DFT results

r2SCAN+rVV10 gives the reaction Si-Si + NH3 → Si-NH2 + H-Si of one molecule with one Si-Si bond in amorphous silicon nitride with excess silicon and 13 at.% incorporated H (SiN:H, simulated as Si<sub>52</sub>N<sub>56</sub>H<sub>16</sub>) (at one 2.6 Å bond picked for a low transition state, with the attacked Si bonded to 2 N and 2 Si, and the leaving Si to 1 N and 3 Si at angles of 109°, 112° and 126° to the bond) (remark: barely checked against measurements; the glass is a bond-switching model; probably about 0.2 eV too low, to judge by coupled cluster on molecules; a higher saddle may lie on the way) a transition-state energy (relative to the free gas and the empty glass) of 0.47 eV and an activation barrier (from the molecule's lowest state beside the bond) of 1.07 eV. optB88-vdW//rev-vdW-DF2 gives AlHCl(ads) on NiAl(100) with Al termination (remark: the same calculation in rev-vdW-DF2 missed its lab check) a formation energy (against Al(s) and HCl(g)) of -2.65 eV. HSE06 gives a Fe<sub>i</sub>-Zn<sub>Si</sub> pair in diamond cubic Si (in its lowest form at each charge) a lowest principal value of the elastic dipole (positive if it expands the crystal) (charge 0) of 3.3 eV, a middle principal value of the elastic dipole (positive if it expands the crystal) (charge 0) of 4.3 eV and a highest principal value of the elastic dipole (positive if it expands the crystal) (charge 0) of 7.7 eV. PBEsol on r2SCAN geometries gives Zr<sub>Ti</sub> in TiB<sub>2</sub> (titanium boride) (No. 191) (rich limits set by the pure elements or spontaneous vacancies, ignoring other compounds) (remark: not checked against measurements; may not be converged with the cell's size) a solution energy (Ti-rich, Zr from bulk Zr) of 0.71 eV and a solution energy (B-rich, Zr from bulk Zr) of -2.68 eV. PBEsol predicts that holmium-doped HfO<sub>2</sub> in the polar Pca2_1 phase, Ho on 12.5% of cation sites with compensating V_O on 3.12% of O sites (stress-free, one quasi-random Hf28Ho4O62 cell) (remark: not checked against measurements) has a mean optical permittivity of 4.99. transition-state theory with Eckart tunneling on ωB97M-V//ωB97X-D3(BJ) predicts that the ligand exchange Mo(N(CH<sub>3</sub>)<sub>2</sub>)4(g) + SiH<sub>2</sub>I<sub>2</sub>(g) → Mo(N(CH<sub>3</sub>)<sub>2</sub>)3I(g) + SiH<sub>2</sub>IN(CH<sub>3</sub>)<sub>2</sub>(g) (remark: not checked against measurements; part of the path wasn't followed, so the barrier may be higher; one step's saddle wasn't found in DFT; overstated, as the saddle lies below the reactants) has a log10 of the reaction probability per collision (100 °C, high-pressure limit) of -9.7, a log10 of the reaction probability per collision (200 °C, high-pressure limit) of -9.3, a log10 of the reaction probability per collision (300 °C, high-pressure limit) of -9.0 and a log10 of the reaction probability per collision (400 °C, high-pressure limit) of -8.7. r2SCAN with HSE06 band edges gives As on O's site in monoclinic HfO2 (P21/c) (on the 4e site with 3 Hf + 1 O neighbours at a mean 2.19 Å, in the growth that favours it most, with chemical potentials relative to the elements of -0.22 eV for As and -4.67 eV for O) (remark: not checked against measurements) a formation energy with Fermi level at valence band top (charge -3) of 19.53 eV. LC-ωPBE-D3(BJ)/SMD//B3LYP-D4 with no outer waters predicts that the aqueous conversion of [Ti(C2H8O7P2)(OH)2(H2O)2]²⁺ (octahedral, singlet, ligand bound by 2 phosphoryl O, protonated at alcohol O and phosphoryl O ×4) to [Ti(C2H7O7P2)(OH)(H2O)3]²⁺ (octahedral, singlet, ligand bound by 2 phosphoryl O, protonated at alcohol O and phosphoryl O ×3) (balanced by liquid water; ligand, in any protonation state: 1-hydroxyethane-1,1-diphosphonate) (remark: not checked against measurements) has a standard Gibbs energy change at 25 °C of -10.2 kJ/mol. r2SCAN gives a v<sub>Al</sub>-C<sub>Al</sub> pair in sapphire (Al<sub>2</sub>O<sub>3</sub>) (charge +3, C3 symmetry) (remark: the ground state's spin is unsure) a mean distance from C to 3 O neighbours (for the defect's C) of 1.290 Å and a net spin moment of 5 μB. HISS + one-dimensional multiphonon theory with HSE06 coupling predicts that Co on Y's site in cubic Y2O3 (Ia-3) (on the Y site with 6 O neighbours at a mean 2.28 Å, net spin 3 μB at charge -1 and 2 μB at charge -2, in a metastable form at charge -1) (remark: one vibration describes it poorly; such values missed their lab check badly, and real capture can be far faster) has a direct multiphonon capture cross-section at 300 K (electron capture at charge -1) of 2.6e-19 cm². PBEsol ΔSCF on r2SCAN+rVV10 geometries gives a C atom (bonded to H, N and 2 C; one of 2 alike) of intact adsorbed SiH3(NiPr2) on adsorbate-free cubic-phase TaN(100) with structural distortion (coverage 0.65 per nm²) (remark: its lab check passed, but had no case like this; the thin slab distorts; the surface is metastable, as it has a lower form; the slab is probably too thin, so it may be 0.4 eV off; at best metastable, as a reacted form is lower; the hole is probably overscreened in this small cell) a core-level C 1s binding energy (from the Fermi level, calibrated to one measured line) of 286.51 eV. ωB97M-V//r2SCAN+rVV10 predicts that the ligand transfer F* + BF2Cl → Cl* + BF3, which hands Cl to a top Li atom (originally bonded to 5 F) on LiF(100) (1.18 nm² cell) (remark: not checked against measurements) has an adsorption energy before reaction (negative if bound) of -0.93 eV, a reaction energy (from the separated reactants to the adsorbed products, before desorption) of 0.35 eV and a reaction energy (from the separated reactants to the separated products, in the surface's lowest form found) of -0.39 eV.